Calculated properties

* trigonal Re<sub>2</sub>S<sub>3</sub>Te (P3m1, trigonal): DFT (PBE) electronic density of states near the Fermi level (within about 0.2 eV) 0.692 states/eV per atom, spin polarisation of the electronic states near the Fermi level 20.80 %, largest on-site spin moment 0.441 μB
* A15 Cr<sub>3</sub>Pt, Pm-3n starting configuration: rVV10 electronic density of states near the Fermi level (within about 0.2 eV) 1.603 states/eV per atom, energy relative to the P63/mmc phase 8.11 meV/atom
* AsCNb<sub>2</sub> MAX phase, (0001) in-plane biaxial strain of -1.2%: WC electronic density of states near the Fermi level (within about 0.2 eV) 0.372 states/eV per atom
* monoclinic PtS<sub>4</sub>W (P2/m, monoclinic), at p = 1.5 GPa: r2SCAN+rVV10 electronic density of states near the Fermi level (within about 0.2 eV) 0.428 states/eV per atom
* MoReS4, sheet, +1.5% biaxial strain in its plane: r2SCAN+SOC electronic density of states near the Fermi level (within about 0.2 eV) 0.493 states/eV per atom
* tetragonal N<sub>2</sub>NbTi (P4/mmm, tetragonal): DFT (PBEsol) electronic density of states near the Fermi level (within about 0.2 eV) 0.441 states/eV per atom, average Fermi velocity 8.044 10⁵ m/s, energy relative to the C2/m phase 13.61 meV/atom
* orthorhombic Ge<sub>2</sub>Si<sub>4</sub>W<sub>3</sub> (Fmm2, orthorhombic), -1.2% [010] uniaxial strain: DFT (PBEsol) electronic density of states near the Fermi level (within about 0.2 eV) 0.130 states/eV per atom, strain energy E<sub>s</sub> 2.954 meV/atom, uniaxial tensile stress (negative in compression) -5.651 GPa
* cubic GeIn (F-43m, cubic), at p = 4 GPa: r2SCAN meta-GGA electronic density of states near the Fermi level (within about 0.2 eV) 0.609 states/eV per atom, average Fermi velocity 7.641 10⁵ m/s, second-order elastic constant C<sub>11</sub> 57.59 GPa, second-order elastic constant C<sub>12</sub> 67.58 GPa, second-order elastic constant C<sub>44</sub> -5.90 GPa